Simulation summary

According to rev-vdW-DF2, CH3CHI adsorbed on the Ru(0001) surface with 1.9 preadsorbed Cp ligands per nm² (1.59 nm² cell) (remark: an adsorbed state may be short-lived) has a shortest interfacial H–Ru bond, adsorbate H to surface Ru of 1.97 Å, a shortest interfacial I–Ru bond, adsorbate I to surface Ru of 2.73 Å, a longest carbon-hydrogen bond length in the adsorbate of 1.22 Å, an intra-adsorbate C–C bond length of 1.44 Å and an intramolecular C–I bond length of the adsorbed species of 2.15 Å.

At the rev-vdW-DF2 level, an adsorbed H atom on the Al-terminated RuAl(100) surface precovered with 16.7 O atoms/nm² (1.07 nm² cell) (remark: the surface itself rearranges; the layer rearranges into a lower form than its reference; the layer has a lower arrangement that the search missed) shows a shortest interfacial H–Ru bond, adsorbate H to surface Ru of 1.76 Å.